DFT results

1. reaction Cu(CF2C(O)CHC(CF3)O)(hfac)* → Cu(hfac)* + CF2C(O)CHC(CF3)O* on Al/Cu-terminated η2-CuAl(001) (axes b < c < a), hfac: hexafluoroacetylacetonate: RPBE//rev-vdW-DF2 (remark: this method puts whole depositions too far uphill) reaction energy E_rxn, non-interacting separate adsorbates -1.02 eV
2. reaction Ir(EtCp)(cod)* + O* → Ir(cyclo[CCH2CH2CHCHCH2CH2CH])(EtCp)* + OH* on Ir(211), cod: 1,5-cyclooctadiene: optB88-vdW//rev-vdW-DF2 (remark: this method puts whole depositions too far uphill; an adsorbate's ring lies on the surface, and has nearly left its metal) reaction energy E_rxn, non-interacting separate adsorbates -1.12 eV